DFT results

LaPdAuZn [R3m], on the lattice of LaPdCuZn / HSE06 / wavenumber of the lowest-lying optical phonon at the Brillouin zone centre (negative if imaginary): 84.10 cm⁻¹
GeNiO3 [R-3, no. 148] / r2SCAN+rVV10 / largest on-site spin moment: 1.681 Bohr magnetons
B4PAsSb2 [R3m] / r2SCAN / mass per unit volume: 5.303 g/cc / nearest-neighbor distance averaged over all atoms: 2.088 angstrom / cell length a: 3.516 angstrom / lattice parameter c: 34.44 angstrom / mean B-site bond distance (CN = 4): 2.155 angstrom
O2PdRb2 [Cmc21, no. 36] / MACE-MPA-0 (machine-learned potential) (remark: without LO-TO splitting) / highest optical phonon frequency at Γ: 402 cm⁻¹